- LaLiCdAs2 [P3m1, No. 156], +1.5% equibiaxial strain in (0001): LDA (remark: doubtful: the result may owe much to the strain of another method's geometry) mean electron effective mass 0.14 m_e
- NaCu7O4 [C2/m, No. 12]: r²SCAN mean electron effective mass 1.33 m_e
- TlNiAlF6 [P312, No. 149], +2.4% equibiaxial strain in (0001): mBJ mean electron effective mass 6.55 m_e
- Zr2Pt2GaBi [I-42d, No. 122], +2% equibiaxial strain in (110): r2SCAN+D3(BJ)-ATM mean electron effective mass 0.82 m_e
- Al4BNP4 [R3m, No. 160]: r²SCAN (remark: doubtful) mean electron effective mass 0.28 m_e
- HgZn4S3Se2 [Imm2, No. 44]: vdW-DF2 mean electron effective mass 0.09 m_e
- chalcopyrite ZnGeP2 [I-42d], -1% biaxial strain in the (110) plane: vdW-DF2 mean electron effective mass 0.05 m_e
- wurtzite-kesterite Ag2ZnSiS4, uniaxially strained by +3% along [010], zero transverse strain: HSE06 mean electron effective mass 0.23 m_e
- ZnS [P6_3mc, No. 186], at 2.5 GPa: r²SCAN mean electron effective mass 0.20 m_e; vs lab value: ZnS (hexagonal (C6v)) at ambient pressure: electron mass 0.28 m_e (single crystal)
- RbLiMoO4 [P31c, No. 159], (0001) biaxial strain, ε_∥ = +1%, ε_⊥ = 0: PBEsol (remark: doubtful) mean electron effective mass 4.55 m_e
- beta-KrF2, at 4 GPa: rVV10 mean electron effective mass 0.78 m_e
- rhombohedral S [R-3, No. 148]: rev-vdW-DF2 mean electron effective mass 0.80 m_e
- NaSrRhF6 [P312]: TASK (remark: doubtful) mean electron effective mass 6.18 m_e
- R-Nb2O5, (100) biaxial strain, ε_∥ = +1.5%, ε_⊥ = 0: LDA mean electron effective mass 0.72 m_e; vs lab value: unstrained Nb2O5 (phase not stated): electron mass 3 m_e (density-of-states)
- Y3TaO7 [Cmcm, No. 63], (010) biaxial strain, ε_∥ = -3%, ε_⊥ = 0: r²SCAN mean electron effective mass 1.26 m_e
- AgAlP2SeS5 [P1, No. 1]: r2SCAN+D3(BJ) mean electron effective mass 0.39 m_e
- La2Zr2SiO9 [C2/m, No. 12]: PBEsol mean electron effective mass 1.18 m_e
- zircon-type LuVO4 [I41/amd], -1.5% biaxial strain in the (001) plane: r²SCAN mean electron effective mass 1.17 m_e
- ZnTiGeO5 [C2/c]: r²SCAN (remark: doubtful) mean electron effective mass 1.87 m_e
- F [Cmce]: rev-vdW-DF2 mean electron effective mass 3.53 m_e
- Sr2TeSe2 [I4/mmm, No. 139], at 4 GPa: vdW-DF-cx mean electron effective mass 0.27 m_e
- PbBiAsO5 [P-1, No. 2]: PBEsol mean electron effective mass 0.60 m_e
- NaSbSeTe [R3m, No. 160]: PBEsol mean electron effective mass 0.14 m_e
- KPbCoH6 [Cm]: MGGAC (remark: doubtful) mean electron effective mass 0.91 m_e
- rock-salt NaCl [Fm-3m], +0.75% biaxial strain in the (110) plane: PBEsol mean electron effective mass 0.39 m_e
- SnWS4 [R3m, No. 160]: mTASK mean electron effective mass 0.39 m_e
- C7H7NO3Se [P-1, No. 2]: rVV10 mean electron effective mass 2.68 m_e
- CaGeSe2O8 [R-3m]: r²SCAN mean electron effective mass 0.47 m_e
- Bi2WO6 [C2/m, No. 12], -3% equibiaxial strain in (100): r²SCAN mean electron effective mass 1.72 m_e
- SrCa2N2 [P-3m1, No. 164]: WC mean electron effective mass 0.26 m_e
- C6H18SSi2 [C2/c, No. 15], at 4 GPa: HSE06+D3 mean electron effective mass 0.87 m_e
- C11H20N2O3 [P1, No. 1]: r2SCAN+D4 (remark: doubtful: the cell isn't fully relaxed) mean electron effective mass 4.02 m_e